First-principles data

[OFR2] rhombohedral Y2SbTe (R-3m): density of states within about 0.2 eV of the Fermi energy = 0.423 states/eV per atom, Fermi velocity averaged over the Fermi surface = 6.281 10⁵ m/s
[HSE06] cubic Ni6In2C(111) surface (Fm-3m), 13.0 Å film: density of states within about 0.2 eV of the Fermi energy = 0.415 states/eV per atom
[r2SCAN+SOC] tetragonal Pt5Ag4(110) surface (I4/mmm), 12.0 Å film: density of states within about 0.2 eV of the Fermi energy = 0.767 states/eV per atom
[SOGGA] cubic Sc2CoGa(110) surface (Fm-3m), 9.0 Å film (remark: not the ground state): density of states within about 0.2 eV of the Fermi energy = 0.791 states/eV per atom, maximum site-projected spin moment = 0.000 Bohr magnetons
[r2SCAN+rVV10] trigonal MgHf2Ni4Al (P-3m1): density of states within about 0.2 eV of the Fermi energy = 0.605 states/eV per atom
[r²SCAN] orthorhombic TiMo3(010) surface (Immm), 8.8 Å film: density of states within about 0.2 eV of the Fermi energy = 0.948 states/eV per atom
[vdW-DF-C09] BaMgAu2Ga (I-4m2), (100) surface, 6.6 Å film (remark: doubtful): density of states within about 0.2 eV of the Fermi energy = 0.444 states/eV per atom
[r2SCAN+D3(BJ)-ATM] Hf2TiN (Immm): density of states within about 0.2 eV of the Fermi energy = 0.494 states/eV per atom, Fermi velocity averaged over the Fermi surface = 3.769 10⁵ m/s
[PBEsol] rhombohedral Ta3W(0001) surface (R-3m), 4.7 Å film: density of states within about 0.2 eV of the Fermi energy = 1.079 states/eV per atom
[PBEsol] Cu2AsCl (P3m1), (11-20) surface, 8.3 Å film (remark: doubtful): density of states within about 0.2 eV of the Fermi energy = 0.465 states/eV per atom
[HSE06] tetragonal Zr3Mn2Au(110) surface (P4/mmm), 8.9 Å film: density of states within about 0.2 eV of the Fermi energy = 0.650 states/eV per atom, near-E_F spin polarization = -7.96 %, maximum site-projected spin moment = 3.686 Bohr magnetons
[LDA] Pt5Pd (P4/mmm), (110) surface, 5.9 Å film: density of states within about 0.2 eV of the Fermi energy = 1.913 states/eV per atom
[r²SCAN] monoclinic Ni3CuSn3(010) surface (Cm), 10.1 Å film: density of states within about 0.2 eV of the Fermi energy = 0.659 states/eV per atom
[N12] tetragonal Ni7Ge2Si (I4/mmm): density of states within about 0.2 eV of the Fermi energy = 0.435 states/eV per atom
[PBEsol] cubic VRu3(111) surface (Pm-3m), 13.0 Å film: density of states within about 0.2 eV of the Fermi energy = 1.085 states/eV per atom
[r2SCAN+SOC] tetragonal Y4AgAl3 (P4/mmm): density of states within about 0.2 eV of the Fermi energy = 0.553 states/eV per atom
[HSE06] orthorhombic HfZrCu3(001) surface (Cmcm), 8.4 Å film: density of states within about 0.2 eV of the Fermi energy = 0.678 states/eV per atom
[HSE06] hexagonal RhNiP(10-10) surface (P-62m), 20.4 Å film: density of states within about 0.2 eV of the Fermi energy = 0.287 states/eV per atom
[HISS] MgRu2Al3 (P4/mmm): density of states within about 0.2 eV of the Fermi energy = 0.178 states/eV per atom
[PBEsol] ZrCu2In (Fm-3m), (110) surface, 6.7 Å film: density of states within about 0.2 eV of the Fermi energy = 0.653 states/eV per atom
[TASK] hexagonal HfMoSi(10-10) surface (P-62m), 12.1 Å film: density of states within about 0.2 eV of the Fermi energy = 0.645 states/eV per atom
[r²SCAN] orthorhombic Mo2C(110) surface, 3.7 Å film: density of states within about 0.2 eV of the Fermi energy = 0.884 states/eV per atom
[HISS] tetragonal Ir5CuAl4 (P4/mmm): density of states within about 0.2 eV of the Fermi energy = 0.159 states/eV per atom
[PBEsol] Sc5Ag4Zn (P4/mmm), (101) surface, 9.9 Å film: density of states within about 0.2 eV of the Fermi energy = 1.201 states/eV per atom
[r²SCAN] tetragonal NiAu8(001) surface (I4/mmm), 8.0 Å film (remark: doubtful): density of states within about 0.2 eV of the Fermi energy = 0.364 states/eV per atom
[PBEsol] orthorhombic CaMg5Ag2(100) surface (Immm), 7.2 Å film: density of states within about 0.2 eV of the Fermi energy = 0.583 states/eV per atom
[r²SCAN] monoclinic Mn3Ga2Al2(100) surface (C2/m), 8.1 Å film: density of states within about 0.2 eV of the Fermi energy = 0.581 states/eV per atom, near-E_F spin polarization = -31.72 %, maximum site-projected spin moment = 3.734 Bohr magnetons
[optB88-vdW] hexagonal BaPdP(11-20) surface (P-6m2), 6.2 Å film: density of states within about 0.2 eV of the Fermi energy = 0.964 states/eV per atom
[HSEsol] tetragonal CaIr2Zn4(101) surface (I4/mmm), 8.2 Å film: density of states within about 0.2 eV of the Fermi energy = 0.368 states/eV per atom
[r²SCAN] ScZrPtPd, slab cut parallel to the (110) plane, about 9 Å thick, with Ni for the outermost Pd: density of states within about 0.2 eV of the Fermi energy = 0.791 states/eV per atom
[PBEsol] monoclinic ZrTaW2C4(001) surface (P21/m), 9.0 Å film: density of states within about 0.2 eV of the Fermi energy = 0.424 states/eV per atom
[LDA] Y5Te, slab cut parallel to the (110) plane, about 13 Å thick, with Lu for the outermost Y: density of states within about 0.2 eV of the Fermi energy = 1.414 states/eV per atom